| formula | space group | system | functional | remark | result |
|---|---|---|---|---|---|
| tetragonal Ag4Ni4Mg | I4/mmm, #139 | - | WC | - | mean density of states in a window of roughly ±0.4 eV centred on EF 1.093 states/eV per atom; spin polarisation in the vicinity of the Fermi level -25.95 %; highest spin moment of any atom 0.243 μB |
| theta-CuAl2 | - | iridium atom occupying a copper lattice site (IrCu), dopant: Ir, 25% | DFT (r2SCAN) | - | mean density of states in a window of roughly ±0.4 eV centred on EF 0.353 states/eV per atom |
| Mg6ZnAl | C2/m | Li substituting for Zn, 1 in 4 | DFT (r2SCAN) | - | mean density of states in a window of roughly ±0.4 eV centred on EF 0.353 states/eV per atom |
| tetragonal Al2Mo5Ti | P-4m2, #115 | - | hybrid DFT (HSE06) | - | mean density of states in a window of roughly ±0.4 eV centred on EF 0.420 states/eV per atom |
| rhombohedral Ti5ZrHf2N8 | R3m, #160 | carbon atom occupying a nitrogen lattice site (CN) (site 2 of 8), dopant: C, 4.17% | HISS | doubtful: the cells may differ in a second way, such as a distortion that only some of them made, so their differences needn't come from the stated change | mean density of states in a window of roughly ±0.4 eV centred on EF 0.260 states/eV per atom |
| rhombohedral AlTi3C | R-3m, #166 | palladium atom occupying an aluminum lattice site (PdAl), 1 out of 7 | hybrid DFT (HSE06) | - | mean density of states in a window of roughly ±0.4 eV centred on EF 0.428 states/eV per atom |
| hexagonal GaSrSi | P-6m2, #187 | zinc atom occupying a gallium lattice site (ZnGa), 1 out of 8 | TASK | - | mean density of states in a window of roughly ±0.4 eV centred on EF 0.269 states/eV per atom |
| UWC2 | Pnma | - | optB88-vdW | - | mean density of states in a window of roughly ±0.4 eV centred on EF 1.021 states/eV per atom |
| monoclinic TiTa5C5Si | Cm, #8 | - | hybrid DFT (HSE06) | - | mean density of states in a window of roughly ±0.4 eV centred on EF 0.256 states/eV per atom |
| YIrZn | Cmcm | neutral Y-on-Zn antisite, 36-atom cell | vdW-DF-cx | - | mean density of states in a window of roughly ±0.4 eV centred on EF 0.483 states/eV per atom |
| tetragonal Ir2NpSi2 | P4/nmm, #129 | zinc atom occupying a silicon lattice site (ZnSi) (5-fold site), dopant: Zn, 12.5% | DFT (PBEsol) | not the ground state | mean density of states in a window of roughly ±0.4 eV centred on EF 1.616 states/eV per atom; spin polarisation in the vicinity of the Fermi level 67.30 %; total spin magnetic moment of the cell 14.18 μB; highest spin moment of any atom 3.398 μB |
| Mn2CrGeS6 | R3 | - | DFT (r2SCAN) | - | mean density of states in a window of roughly ±0.4 eV centred on EF 0.304 states/eV per atom; spin polarisation in the vicinity of the Fermi level 45.41 %; highest spin moment of any atom 3.906 μB |
| rhombohedral Sc7Cl12 | R-3, #148 | - | DFT (r2SCAN) | - | mean density of states in a window of roughly ±0.4 eV centred on EF 0.725 states/eV per atom |
| trigonal Al3MoNb2N6 | P3m1, #156 | neutral antisite niobium on the aluminum sublattice (NbAl) (site 1 of 3), supercell size: 48 atoms | DFT (r2SCAN) | - | mean density of states in a window of roughly ±0.4 eV centred on EF 0.381 states/eV per atom |
| cubic Cu4ScMg | F-43m, #216 | silver atom occupying a magnesium lattice site (AgMg), dopant: Ag, 12.5% | MS1 | - | mean density of states in a window of roughly ±0.4 eV centred on EF 0.493 states/eV per atom |
| Heusler AlCo2Nb | Fm-3m, #225 | cadmium atom occupying a cobalt lattice site (CdCo), dopant: Cd, 25% | DFT (r2SCAN) | - | mean density of states in a window of roughly ±0.4 eV centred on EF 0.390 states/eV per atom; spin polarisation in the vicinity of the Fermi level 16.69 %; total spin magnetic moment of the cell 3.262 μB; highest spin moment of any atom 1.417 μB |
| trigonal Ti5ZrC6 | P-3m1, #164 | vanadium atom occupying a titanium lattice site (site 1 of 3), dopant: V, 5% | MS-B86bl | - | mean density of states in a window of roughly ±0.4 eV centred on EF 0.167 states/eV per atom |
| orthorhombic CoMnB2 | Pmc21, #26 | chromium atom occupying a manganese lattice site (CrMn), dopant: Cr, 12.5% | hybrid DFT (HSE06) | doubtful: the cell isn't fully relaxed | mean density of states in a window of roughly ±0.4 eV centred on EF 0.164 states/eV per atom; spin polarisation in the vicinity of the Fermi level 35.24 %; total spin magnetic moment of the cell 38.51 μB; highest spin moment of any atom 3.555 μB |
| rhombohedral Ru2La3 | R-3c, #167 | potassium atom occupying a lanthanum lattice site (KLa), 1 out of 18 | DFT (r2SCAN) | - | mean density of states in a window of roughly ±0.4 eV centred on EF 0.586 states/eV per atom |
| tetragonal Ga2CuSc | P4/mmm, #123 | hafnium atom occupying a scandium lattice site (HfSc), 1 out of 8 | DFT (r2SCAN) | - | mean density of states in a window of roughly ±0.4 eV centred on EF 0.439 states/eV per atom |
| NiAs-type SnCu | P63/mmc | Ag substituting for Cu, 1 in 16 | DFT (PBEsol) | doubtful | mean density of states in a window of roughly ±0.4 eV centred on EF 0.301 states/eV per atom |
| monoclinic NiCoIr2Al4 | C2/m, #12 | - | hybrid DFT (HSE06) | - | mean density of states in a window of roughly ±0.4 eV centred on EF 0.175 states/eV per atom |
| V3S4 | C2/m | - | PBEsol+SOC | - | mean density of states in a window of roughly ±0.4 eV centred on EF 0.562 states/eV per atom; highest spin moment of any atom 1.674 μB; magnitude of the largest atomic orbital magnetic moment 0.023 μB |
| cubic FeTa3 | Pm-3n, #223 | - | DFT (LDA) | - | mean density of states in a window of roughly ±0.4 eV centred on EF 0.768 states/eV per atom |
| trigonal MoV5 | P-3m1, #164 | neutral molybdenum monovacancy (v_Mo), supercell size: 36 atoms | DFT (LDA) | - | mean density of states in a window of roughly ±0.4 eV centred on EF 1.446 states/eV per atom |
| monoclinic IrYO5 | C2/c, #15 | phosphorus atom occupying an oxygen lattice site (PO) (site 1 of 3), 1 out of 20 | hybrid DFT (HSE06) | - | mean density of states in a window of roughly ±0.4 eV centred on EF 0.281 states/eV per atom |
| hexagonal VNb2TaN4 | P-6m2, #187 | neutral vanadium monovacancy (v_V), supercell size: 32 atoms | hybrid DFT (HSE06) | - | mean density of states in a window of roughly ±0.4 eV centred on EF 0.197 states/eV per atom; spin polarisation in the vicinity of the Fermi level 7.95 %; total spin magnetic moment of the cell 2.092 μB; highest spin moment of any atom 0.752 μB |
| monoclinic Zn2Au2LaMg | C2/m, #12 | - | vdW-DF3-opt1 | - | mean density of states in a window of roughly ±0.4 eV centred on EF 0.572 states/eV per atom |
| tetragonal Ga4Cu3Sr2Ge | P-4m2, #115 | - | hybrid DFT (HSE06) | - | mean density of states in a window of roughly ±0.4 eV centred on EF 0.334 states/eV per atom |
| hexagonal Ag2Ti | P6/mmm, #191 | indium atom occupying a silver lattice site (InAg), 1 out of 18 | hybrid DFT (HSE06) | doubtful: the cells may differ in a second way, such as a distortion that only some of them made, so their differences needn't come from the stated change | mean density of states in a window of roughly ±0.4 eV centred on EF 0.511 states/eV per atom |
| RuRhTe4 | P21/c | - | HISS | - | mean density of states in a window of roughly ±0.4 eV centred on EF 0.427 states/eV per atom |
| cubic Al2Pd | Fm-3m, #225 | lead atom occupying an aluminum lattice site (PbAl), dopant: Pb, 6.25% | DFT (r2SCAN) | - | mean density of states in a window of roughly ±0.4 eV centred on EF 0.369 states/eV per atom |